Within r2SCAN+rVV10, CsLa₂ThSb₂Te₂ (space group No. 166) is found to have a heat of formation of -1.53 eV per atom. Within r2SCAN, Ni2Pt (space group C2/c) is found to have a heat of formation of -0.09 eV per atom. Au₂SiTe₃ (space group No. 9) was studied in HSE06, where its heat of formation equals -0.08 eV per atom. Ti₃V₂Si₃ (space group No. 193) was studied in PBEsol, where its heat of formation equals -0.81 eV per atom. Zr₁₅Ge₆C₁₀ (space group No. 164) was studied in r2SCAN, where its heat of formation equals -0.92 eV per atom. Within r2SCAN, LaCoGa (space group No. 62) is found to have a heat of formation of -0.37 eV per atom. Sc₆Al₂O (space group No. 225) was studied in r2SCAN, where its heat of formation equals -0.96 eV per atom. Within r2SCAN, NiTi₂Te₄ (space group No. 12) is found to have a heat of formation of -0.73 eV per atom. Ca2P2O7 (space group C2/c) was studied in r2SCAN+rVV10, where its heat of formation equals -3.02 eV per atom. In the lab, Ca2P2O7 (β, P41) shows a formation enthalpy of -3.146 eV/atom (298 K). In2Te2Se (space group R-3m) was studied in r2SCAN, where its heat of formation equals -0.43 eV per atom. NaHf₄Nb₆Sn₄C₈ (space group No. 10) was studied in r2SCAN, where its heat of formation equals -0.67 eV per atom. Within r2SCAN, Co₈Ga₇Ge₅ (space group No. 1) is found to have a heat of formation of -0.05 eV per atom.